DFT results

Compound	System	Functional	Remark	Intrinsic-atomic-orbital (IAO) charge of Zn (ground state) [e]
amorphous Al₂O₃ on an amorphous In₃GaZn₂O₈ substrate	Zn atom (bonded to 4 O at 1.91 to 2.00 Å; 2.4 Å from the defect's centre; 6.6 Å into the amorphous In3GaZn2O8 from the interface) at interstitial H (charge +1; 6.8 Å into the amorphous In3GaZn2O8 from the interface) in a stack	HSE	one small model of the interface	1.52